DFT results

## AgZn2GaS4 (silver zinc gallium sulfide), (100) thin film, about 11 Å thick ({110} on the underlying tetragonal axes)
SOGGA results
E_vac − E_CBM: 4.62 eV

## InAl2As3 (indium aluminum arsenide) (Cmc2_1), (110) facet, 12.3 Å film
HSE12s results
E_vac − E_CBM: 3.66 eV

## FeBi2HfO6 (iron bismuth hafnium oxide) (P2_1/c), (010) facet, 12.0 Å film
r2SCAN+rVV10 results
E_vac − E_CBM: 3.33 eV

## SiAsS (P-1), atomically thin sheet, 1 layer
revTPSS results
E_vac − E_CBM: 3.80 eV

## Hf3Zr2SSe9 (Cm), atomically thin sheet, 1 layer
rVV10 results
E_vac − E_CBM: 5.17 eV

## IrSbAs (P2_1/c), (100) facet, 11.6 Å film
DFT-r2SCAN results
E_vac − E_CBM: 4.86 eV

## CsHIF7 (P-1), (010) surface, 15.5 Å film
r2SCAN+SOC results
E_vac − E_CBM: 3.50 eV

## CdZn3S2Te2 (P3m1), (11-20) surface, 10.3 Å film
MGGAC results
E_vac − E_CBM: 3.51 eV

## NaMn3O6 (sodium manganese oxide) (C2/m), (010) facet, 12.6 Å film
DFT-r2SCAN results
E_vac − E_CBM: 4.12 eV

## Mg2Zn3SSe4 (R3m), (11-20) surface, 8.0 Å film
HISS results
E_vac − E_CBM: 3.16 eV

## HfZrSSe3 (Cm), atomically thin sheet, 1 layer
rVV10 results
E_vac − E_CBM: 5.21 eV

## In4Se3S, atomically thin sheet
DFT-r2SCAN results
remark: doubtful
E_vac − E_CBM: 4.27 eV

## InGaSb2 (indium gallium antimonide) (Pmc2_1), (010) facet, 7.7 Å film
MS0 results
E_vac − E_CBM: 4.03 eV

## rhombohedral dibismuth tritelluride (R-3m), atomically thin sheet, 3 layers
DFT (LDA) results
E_vac − E_CBM: 4.75 eV
experiment: Bi2Te3 (R-3m): electron affinity = 5.2 eV

## La2ScInO6 (lanthanum scandium indium oxide) (P2_1/c), (010) facet, 8.5 Å film
DFT-HSE06 results
E_vac − E_CBM: 2.42 eV

## InAl4P2As3 (Cm), (010) facet, 4.0 Å film
DFT-r2SCAN results
E_vac − E_CBM: 3.59 eV

## dilanthanum trisulfide (La2S3) (C2/m), (010) facet, 6.3 Å film
HISS results
E_vac − E_CBM: 2.21 eV

## dilanthanum triselenide (La2Se3) (R-3c), (0001) facet, 13.0 Å film
MS0 results
E_vac − E_CBM: 4.37 eV

## LiLuTe2 (lithium lutetium telluride) (R-3m), (11-20) facet, 10.5 Å film
mBEEF results
E_vac − E_CBM: 3.71 eV

## hexagonal LaH3O3, (0001) facet, 3.8 Å film
MS1 results
E_vac − E_CBM: 1.13 eV

## germanium(II) sulfide (GeS), Al at the Ge position in a sheet, 1 in 16
HISS results
remark: doubtful
E_vac − E_CBM: 3.98 eV

## InGaS3 (indium gallium sulfide) (Cmc2_1), atomically thin sheet, 1 layer
HLE17 results
E_vac − E_CBM: 5.90 eV

## La2FeCoO6 (lanthanum iron cobalt oxide) (R-3), (11-20) facet, 8.2 Å film
HSE12 results
E_vac − E_CBM: 3.60 eV

## InGaBP3 (Cm), (010) facet, 7.3 Å film
DFT-HSE06 results
E_vac − E_CBM: 4.28 eV